Formula	Space group	Case	Theory	Remark	Result
HfPdCuSi2 (100) surface	I-4m2	5.6-Å-thick slab	DFT-HSE06	-	calculated band gap Eg 0.00 eV
TmCo2Ge2 (100) surface	I4/mmm	3.9-Å-thick slab	SOGGA	-	DOS spin polarization near EF -76.62 %; maximum spin magnetic moment on a single atom 1.312 μ_B
AlPSSe3	P1	Br-for-S substitution, 1 out of 8	DFT-HSE06	-	calculated maximum gap around the Fermi energy 1.248 eV; calculated E_LUMO − E_HOMO 1.248 eV; total spin magnetic moment of the cell 1 μ_B; maximum spin magnetic moment on a single atom 0.269 μ_B
SrInAlTe4	P4/nbm	-	DFT-PBEsol	-	CBM effective mass 0.20 m₀
PbCd2STe2	P3m1	-	DFT-HSE06	-	unit-cell parameter a 4.675 Å; cell length c 11.30 Å
PtNiAl2	-	(110)-oriented film, roughly 8 Å in thickness, outermost Al sites occupied by Fe	HSEsol	-	calculated band gap Eg 0.00 eV
K2CuIrH6 (11-20) surface	P-3m1	5.6-Å-thick slab	DFT (LDA)	-	ionisation energy 3.50 eV
NiGaSn	F-43m	Si-for-Ga substitution, 1 out of 8	DFT-r2SCAN	-	electronic density of states near the Fermi level (within about 0.4 eV) 0.328 states/eV per atom
W3Mo13	Amm2	neutral vacant Mo site (site 2 of 7), supercell of 32 atoms, under molybdenum-rich conditions	DFT-HSE06	doubtful: it includes the strain energy of another functional's geometry	formation energy E_f 3.84 eV
Pt4Cu3	R3	Au-for-Pt substitution (site 1 of 2), 1 out of 16	vdW-DF2	doubtful: it includes the strain energy of another functional's geometry	energy of substitution 0.27 eV
HfIr6Ga5	Immm	neutral H interstitial, 24-atom cell	DFT-HSE06	-	electronic density of states near the Fermi level (within about 0.4 eV) 0.195 states/eV per atom
Hg2Zn8S2Te7Se	C2	-	DFT-PBEsol	-	hole conductivity effective mass (directional harmonic mean) 0.141 m₀; optical transition energy (median) 4.012 eV; mixing enthalpy with respect to I-4m2 HgZn4SSe4 and I-4m2 HgZn4STe4 7.613 meV atom⁻¹
SrGaF5	C2/c	-	DFT-PBEsol	doubtful	hole conductivity effective mass (directional harmonic mean) 6.987 m₀
Ba4SbTe2Cl	I4/mmm	-	HISS	-	calculated maximum gap around the Fermi energy 1.340 eV; calculated E_LUMO − E_HOMO 1.340 eV
CuFeCoGe2	P2/c	Li substituting for Cu, 1 in 6	DFT-r2SCAN	-	electronic density of states near the Fermi level (within about 0.4 eV) 0.555 states/eV per atom
CaAuAs (11-20) surface	P-6m2	6.5-Å-thick slab	r²SCAN+rVV10+SOC	doubtful	vacuum work function 3.85 eV
ScZrIn	P63/mmc	-	DFT-PBEsol	-	G_Hill 45.32 GPa; isotropic Young's modulus in the Voigt–Reuss–Hill (VRH) scheme 116.3 GPa; C11 149.8 GPa; C12 78.28 GPa; C13 47.57 GPa; C33 159.4 GPa
UO2Br	Cmcm	2D sheet, number of layers: 2	rVV10	-	mean NN distance 2.335 Å; geometric thickness (center to center of the outermost atoms) 17.71 Å; average spacing between adjacent layers 10.08 Å
Ti3Nb (010) surface	Amm2	4.7-Å-thick slab	vdW-DF-cx	-	vacuum work function 2.80 eV
In5AlP3As3	P1	-	DFT-HSE06	-	calculated maximum gap around the Fermi energy 1.271 eV; calculated E_LUMO − E_HOMO 1.271 eV
MoFe3Si2	P4/mmm	-	DFT-r2SCAN	-	electronic density of states near the Fermi level (within about 0.4 eV) 0.521 states/eV per atom
Al2CO (110) surface	I-42d	6.2-Å-thick slab	DFT-HSE06	-	calculated band gap Eg 2.23 eV
MgIr4Zn2Ga	P4/mmm	neutral vacant Zn site (site 2 of 2), vs. pure elements, 32 atoms/cell	DFT-PBEsol	-	formation energy E_f 3.46 eV
La2OS2	Cmc21	-	PBEsol+D3	-	hole conductivity effective mass (directional harmonic mean) 1.311 m₀
Tl2LiAgI2Cl2	Pmm2	-	MACE-MPA-0 (machine-learned potential)	-	formation enthalpy -0.96 eV per atom
SrMg2In6 (100) surface	Immm	6.7-Å-thick slab	DFT-r2SCAN	doubtful: the cells may differ in a second way, such as a distortion that only some of them made, so their differences needn't come from the stated change	slab thickness d between the centres of the outermost atoms 4.989 Å
NbCoTe2	P3m1	-	r²SCAN+rVV10	-	unit-cell parameter a 3.987 Å; cell length c 6.886 Å
Ba2La2NiTe2O12	R-3	neutral Ni self-interstitial, 38-atom simulation cell	DFT-r2SCAN	doubtful: the moment doesn't fit the electron count, so bands are partly filled on this k-mesh	total spin magnetic moment of the cell 4.132 μ_B; maximum spin magnetic moment on a single atom 1.468 μ_B
Ca2Ta3NbRu6	I4mm	-	DFT-r2SCAN	-	speed of sound (shear waves, polycrystal) 2.775 km s⁻¹; Debye temperature derived from elastic moduli 355.9 K
Hf2Se3Te	C2/m	I substituting for Te, 1 in 4	optB88-vdW	-	electronic density of states near the Fermi level (within about 0.4 eV) 0.254 states/eV per atom
HfAuIn	P-6m2	(11-20) surface, 9.3 Å film	MACE-MPA-0 (machine-learned potential)	-	E_surf 1.01 J/m^2
Mg5Zn	R32	neutral vacant Zn site, supercell of 48 atoms, under zinc-rich conditions	OFR2	doubtful: it includes the strain energy of another functional's geometry	formation energy E_f 0.85 eV